Computed values

Compound	Space group	Functional	Calculated band gap [eV]
Cr2V3Se6	P312	DFT-HSE06	0.67